Computed values

At the r2SCAN level, the scandium ruthenium rhodium carbide Sc2Ru2Rh4C in No. 139 shows a mean absorption of a small sphere in water from 700 to 1350 nm of 4.9 μm² per μm³ and a mean absorption of a small sphere in water from 400 to 700 nm of 12.6 μm² per μm³.